[PBEsol ΔSCF on r2SCAN+rVV10 geometries] hydroxylated (-111) face of monoclinic-phase HfO2 bearing 2.3 terminal and 2.3 bridging OH groups per square nanometer, surface Hf atom (bonded to 6 O, and to O of the adsorbate; 1.6 Å below the adsorbate-free surface's top heavy atom) beside the adsorbed product of the step O-Hf(MeCp)2(OMe)* + H2O → O-Hf(MeCp)2(OH)* + MeOH (earlier: Hf(MeCp)2Me(OMe) binds at O-H and loses Me as CH4), surface coverage 0.76 nm⁻² (remark: its lab check passed, but had no case like this; its calibration, in a metal, may not carry over; the product may have lower forms; less sure for a transition metal in a compound): Hf 4f7/2 BE (vs. E_vac of the adsorbate-free surface, one-point calibration to experiment) = 21.10 eV
[r2SCAN ΔSCF on r2SCAN+rVV10 geometries] silanol-terminated SiO2 (α-cristobalite, (101) face) with 4.9 single ≡Si–OH sites per nm², Hf atom (bonded to 4 F, and to 2 O of the surface) of intact adsorbed HfF4, surface coverage 0.61 nm⁻² (remark: its lab check passed, but had no case like this; its calibration, in a metal, may not carry over; less sure for a transition metal in a compound): Hf 4f7/2 BE (vs. E_vac of the adsorbate-free surface, one-point calibration to experiment) = 23.64 eV